First-principles data

Task: estimate the PBEsol result for hexagonal Ti$_{4}$GaC$_{2}$S (space group No. 187).
Answer: E$_{form}$ -1.12 eV/atom

Task: estimate the LDA result for orthorhombic Mg$_{2}$GeO$_{4}$ (space group No. 55) (remark: doubtful: it includes the strain energy of another functional's geometry).
Answer: E$_{form}$ -2.65 eV/atom

Q: What does LDA give for triclinic HfZrTa$_{4}$Al$_{2}$C$_{8}$ (space group No. 1) (remark: doubtful: it includes the strain energy of another functional's geometry)?
A: The E$_{form}$ is -0.53 eV/atom.

Task: estimate the r2SCAN result for cubic Ta-Nb-W compound TaNbW$_{2}$ (space group No. 225).
Answer: E$_{form}$ -0.07 eV/atom

Q: What does PBEsol give for Cd4SSeTe2 (space group Amm2)?
A: The E$_{form}$ is -0.46 eV/atom.

Task: estimate the PET-MAD-S 1.6 (machine-learned potential) result for monoclinic Ba$_{4}$Si$_{3}$Ge$_{9}$ (space group No. 8).
Answer: E$_{form}$ -0.30 eV/atom

Task: estimate the PET-OMat-S (machine-learned potential) result for tetragonal Hf$_{4}$VN$_{4}$ (hafnium vanadium nitride) (space group No. 87).
Answer: E$_{form}$ -1.51 eV/atom

Task: estimate the PET-MAD-S 1.6 (machine-learned potential) result for a nanosheet of trigonal HfZrNbS$_{6}$ (hafnium zirconium niobium sulfide) (space group No. 149) (1 ML) (remark: doubtful: it includes the strain energy of another functional's geometry).
Answer: E$_{form}$ -1.57 eV/atom

Q: What does MACE-MPA-0 (machine-learned potential) give for orthorhombic InAu$_{2}$Sb (indium gold antimonide) (space group No. 59)?
A: The E$_{form}$ is -0.15 eV/atom.

Task: estimate the r2SCAN result for hexagonal ZrNbN$_{2}$ (zirconium niobium nitride) (space group No. 186).
Answer: E$_{form}$ -1.45 eV/atom

Q: What does BEEF-vdW give for La2AgAs2O (space group C2/m) (remark: doubtful: it includes the strain energy of another functional's geometry)?
A: The E$_{form}$ is -1.68 eV/atom.

Q: What does LDA give for Ti6CuTe2 (space group P-62m) (remark: doubtful: it includes the strain energy of another functional's geometry)?
A: The E$_{form}$ is -0.39 eV/atom.

Q: What does r2SCAN give for cubic Na$_{2}$LiCoH$_{6}$ (sodium lithium cobalt hydride) (space group No. 225)?
A: The E$_{form}$ is -0.35 eV/atom.

Task: estimate the PBEsol result for orthorhombic Ti-W compound Ti$_{3}$W (space group No. 63).
Answer: E$_{form}$ 0.04 eV/atom

Task: estimate the LDA result for rhombohedral Mg-Sc-Ag-Zn compound MgSc$_{4}$AgZn$_{2}$ (space group No. 166) (remark: doubtful: it includes the strain energy of another functional's geometry).
Answer: E$_{form}$ -0.23 eV/atom

Task: estimate the HSE06 result for monoclinic KHO (space group No. 14).
Answer: E$_{form}$ -1.35 eV/atom
Experimentally, KHO (orthorhombic) has a formation enthalpy of -425 kJ/mol.

Q: What does PET-OMAD-S (machine-learned potential) give for hexagonal W-Mo-Ru compound WMo$_{3}$Ru$_{4}$ (space group No. 187)?
A: The E$_{form}$ is 0.07 eV/atom.

Q: What does LDA give for tetragonal CeRuAsO (space group No. 129) (remark: doubtful: it includes the strain energy of another functional's geometry)?
A: The E$_{form}$ is -1.99 eV/atom.

Task: estimate the HSE06 result for triclinic ordered PbTe$_{0.1}$S$_{0.1}$Se$_{0.8}$ (space group #2).
Answer: E$_{form}$ -0.58 eV/atom

Q: What does OFR2 give for monoclinic Sr$_{2}$MgGa$_{2}$As$_{4}$ (strontium magnesium gallium arsenide) (space group No. 12) (remark: doubtful: it includes the strain energy of another functional's geometry)?
A: The E$_{form}$ is -0.76 eV/atom.

Q: What does r2SCAN give for La2Ni2Ga (space group Cmmm)?
A: The E$_{form}$ is -0.44 eV/atom.

Task: estimate the PET-OMat-S (machine-learned potential) result for Nb2Pd2SiGe (space group Pmn21).
Answer: E$_{form}$ -0.60 eV/atom

Task: estimate the r2SCAN result for rhombohedral Ta-Nb-Ag compound TaNb$_{2}$Ag$_{6}$ (space group No. 166).
Answer: E$_{form}$ 0.29 eV/atom

Task: estimate the r2SCAN result for hexagonal Fe$_{2}$Si (iron silicide) (space group No. 189).
Answer: E$_{form}$ -0.22 eV/atom
In experiments on Fe2Si (phase not stated), the formation enthalpy is -77.9 kJ/mol.

Task: estimate the PBEsol result for tetragonal Hf-Sc-Mn-Al compound HfScMn$_{4}$Al$_{8}$ (space group No. 123).
Answer: E$_{form}$ -0.29 eV/atom

Q: What does LDA give for Mg2MnIBr5 (space group Cm) (remark: doubtful: it includes the strain energy of another functional's geometry)?
A: The E$_{form}$ is -1.41 eV/atom.

Q: What does r2SCAN give for triclinic Ba$_{4}$SrPbCa$_{2}$Se$_{6}$S$_{2}$ (space group No. 1)?
A: The E$_{form}$ is -2.14 eV/atom.

Task: estimate the MACE-MPA-0 (machine-learned potential) result for orthorhombic Y$_{3}$LuN$_{2}$Bi$_{2}$ (space group No. 74).
Answer: E$_{form}$ -1.28 eV/atom

Task: estimate the AM05 result for rhombohedral Rh$_{4}$As$_{4}$TeSe$_{3}$ (space group No. 146) (remark: doubtful: it includes the strain energy of another functional's geometry).
Answer: E$_{form}$ -0.55 eV/atom

Task: estimate the MACE-MPA-0 (machine-learned potential) result for monoclinic Ga$_{5}$AlN$_{3}$Sb$_{3}$ (space group No. 8).
Answer: E$_{form}$ -0.08 eV/atom

Task: estimate the r2SCAN+D3(BJ) result for Sr2TeBr2 (space group R-3m).
Answer: E$_{form}$ -2.36 eV/atom

Task: estimate the N12 result for Hg2Zn3SeTe4 (space group R3m) (remark: doubtful: it includes the strain energy of another functional's geometry).
Answer: E$_{form}$ -0.30 eV/atom